Calculated properties

Crystal, Symmetry, System, Theory, Remark, Result
CuC4N2H4Cl2, -, "neutral C antisite on the N site in a sheet, 26-atom cell", r²SCAN+rVV10, -, net spin moment of the cell 1 μB; largest spin moment on one atom 0.602 μB
PdAuAgCu, P4mm, "(110) surface, 8.1 Å film", GGA-PBEsol, doubtful, density of states within about 0.2 eV of the Fermi level 0.411 states/eV per atom
YHfIr2, Immm, -, LDA, -, density of states within about 0.4 eV of the Fermi level 0.643 states/eV per atom
Ti3Co2Ga3(10-10), No. 189, 11.4 Å film, PET-OMat-S (machine-learned potential), -, surface energy 2.1 J/m2